First-principles data

| Compound | Symmetry | Case | Functional | Remark | Result |
|---|---|---|---|---|---|
| monoclinic HfO2 | P21/c | Tc on Hf's site, net spin 3 μB at charge 0 and 2 μB at charge -1 | r²SCAN | this method missed its lab check | (0/-) thermodynamic transition level above the valence band edge 3.33 eV; (0/-) thermodynamic transition level below the conduction band edge 1.25 eV |
| diamond cubic Si | Fd-3m | Te on Si's site next to interstitial F, in its lowest form at each charge | r²SCAN | one charge would lose its carrier to a band | (+/0) thermodynamic transition level above the valence band edge 0.81 eV; pressure derivative of the (+1/0) level position above the valence-band maximum -12 meV/GPa; pressure coefficient of the (+1/0) transition level relative to the conduction band, as depth below the CBM -6 meV/GPa |
| alpha-quartz SiO2 | P3221 | P on O's site, net spin 1 μB at charge +2 and 2 μB at charge +1, in a metastable form at charge +1 | HISS | it has rearranged away from the named sites; this method missed its lab check | (2+/+) thermodynamic transition level above the valence band edge 2.94 eV; (2+/+) thermodynamic transition level below the conduction band edge 6.03 eV |
| cubic BAs | No. 216 | Si_i | DD-RSH-CAM | a lower state may be missing; this method missed its lab check | (2+/0) thermodynamic transition level above the valence band edge 0.93 eV; (2+/0) thermodynamic transition level below the conduction band edge 0.87 eV; (0/-) thermodynamic transition level above the valence band edge 1.59 eV; (0/-) thermodynamic transition level below the conduction band edge 0.20 eV |
| Se_Zr in free-standing monolayer 1T-ZrSe2 | - | - | HSE06 | the defect holds the carrier little better than the perfect sheet does; such values missed their lab check | (2+/0) thermodynamic transition level above the valence band edge -0.30 eV; (2+/0) thermodynamic transition level below the conduction band edge 1.51 eV; (+2/0) charge transition level relative to the vacuum level -6.48 eV |
| 4H-SiC | No. 186 | v_C-v_C associate, at the h site of C and the k site of C, spin moment 0 μB in charge state +2 and 1 μB in charge state +1 | HSE06 | - | (2+/+) thermodynamic transition level above the valence band edge 1.29 eV; (2+/+) thermodynamic transition level below the conduction band edge 1.85 eV |
| Ga vacancy in freestanding monolayer GaSe | - | - | dielectric-dependent range-separated hybrid r2SCAN | such values missed their lab check | (+/0) thermodynamic transition level above the valence band edge 1.03 eV; (+/0) thermodynamic transition level below the conduction band edge 2.70 eV; (+1/0) charge transition level relative to the vacuum level -5.76 eV; (0/-) thermodynamic transition level above the valence band edge 1.19 eV; (0/-) thermodynamic transition level below the conduction band edge 2.55 eV; (0/-1) charge transition level relative to the vacuum level -5.60 eV |
| 3R-MoS2 | - | C_S, Wyckoff 3a site, 3-fold coordinated by Mo, mean neighbour distance 2.40 Å | G₀W₀@r2SCAN + r2SCAN+rVV10 relaxation energies | not converged with the cell's size; not checked against measurements | (0/-) thermodynamic transition level above the valence band edge 0.73 eV |
| free-standing InSe monolayer with an Pd adatom | - | - | r2SCAN+rVV10 | such values missed their lab check | (+/0) thermodynamic transition level above the valence band edge -0.16 eV; (+/0) thermodynamic transition level below the conduction band edge 2.23 eV; (+1/0) charge transition level relative to the vacuum level -6.42 eV; (0/-) thermodynamic transition level above the valence band edge 2.43 eV; (0/-) thermodynamic transition level below the conduction band edge -0.35 eV; (0/-1) charge transition level relative to the vacuum level -3.84 eV |
| β-Si3N4 | No. 176 | Sb_Si, spin state with total moment 1 μB for defect charge 0 and 0 μB for defect charge -1, metastable form of the defect at charge -1 | r²SCAN | one charge is never the lowest (negative U); this method missed its lab check | (0/-) thermodynamic transition level above the valence band edge 2.99 eV; (0/-) thermodynamic transition level below the conduction band edge 2.00 eV |
| tetragonal ZrO2 | No. 137 | Cd_Zr | DD-RSH-CAM | - | (0/2-) thermodynamic transition level above the valence band edge 2.15 eV; (0/2-) thermodynamic transition level below the conduction band edge 4.52 eV |
| vacancy of Se in free-standing monolayer PdSe2 (pentagonal) | - | - | r2SCAN+rVV10 with spin–orbit coupling | such values missed their lab check | (+/0) thermodynamic transition level above the valence band edge -0.29 eV; (+/0) thermodynamic transition level below the conduction band edge 1.89 eV; (+1/0) charge transition level relative to the vacuum level -5.90 eV; (0/-) thermodynamic transition level above the valence band edge 1.53 eV; (0/-) thermodynamic transition level below the conduction band edge 0.07 eV; (0/-1) charge transition level relative to the vacuum level -4.08 eV |